First-principles data

Within RPBE at r2SCAN's lattice, Ga on Si's site next to interstitial H in diamond cubic Si in Fd-3m (charge 0, Cs symmetry) is found to have a bond length r(H–Si) at the defect centre (64-site cell, one-point Brillouin-zone sampling) of 1.523 angstrom. An interstitial hydrogen atom next to a chlorine-on-carbon substitution (H_i–Cl_C) in 4H-SiC in P63mc (4H polytype, charge 0, Cs symmetry) was studied in r2SCAN, where its bond length r(H–Si) in the defect centre equals 1.480 angstrom and its total spin magnetic moment equals 0 Bohr magnetons. Within r2SCAN, an interstitial hydrogen atom next to a fluorine-on-oxygen substitution (H_i–F_O) in sinoite (Si2N2O) (charge -2, C1 symmetry) (remark: the structure may be metastable in r2SCAN) is found to have a bond length r(H–Si) in the defect centre of 1.561 angstrom, a bond length r(F–Si) in the defect centre of 1.746 angstrom and a total spin magnetic moment of 0 Bohr magnetons. An interstitial hydrogen atom next to silicon on a lattice site (H_i–Si_Ge) in Ge (at the measured lattice, charge -1, C3v symmetry) was studied in r2SCAN (remark: the cell may be too small), where its bond length r(H–Si) at the defect centre (64-site cell, one-point Brillouin-zone sampling) equals 1.554 angstrom and its total spin magnetic moment equals 0 Bohr magnetons.